{"compound": "amorphous Si3N4 with 4.3×10¹⁴ cm⁻² NH2 and 4.3×10¹⁴ cm⁻² NH", "system": "reaction RuCpEt(CO)2 → RuC9H10O2* (in which the surface's Si-N bond parts; RuCpEt(CO)2 = dicarbonyl(cyclopentadienyl)(ethyl)ruthenium) at a full inhibitor layer of acetylacetone (enol) (bound by Hacac + NH2* → C5H7O2* + NH3; 3.4 per nm²), supercell area 1.16 nm², p_gas = 10 Pa", "method": "transition-state theory on HSE06-D3(BJ)//r2SCAN+rVV10", "remark": "not checked against measurements; from a constrained structure, not a true saddle; its edge-sharing tetrahedra may be unusually reactive; one patch of a glass that a learned potential made; the slab has a lower form; with estimated vibrations", "log10 of the forward rate constant from the adsorbed state (s⁻¹) at 250 °C": -43.0}